| Crystal | Symmetry | System | Theory | Remark | Result |
|---|---|---|---|---|---|
| ordered AlTe$_{0.5}$Se$_{0.5}$ | Cm | - | PBE+D3(BJ) | - | energy of formation -0.45 eV per atom |
| ordered Pt$_3$Ge$_{0.5}$Si$_{0.5}$ | P4/mmm | at 1.5 GPa | DFT (PBEsol) | - | volume 14.7 Å³ per atom |
| Pb2HfTiO6 | Amm2 | - | DFT (PBE) | doubtful | mean electron mass 0.31 electron masses |
| SrNi2B2O6 | I4/mcm | - | PBE+U | - | net moment 0.00 μB per atom |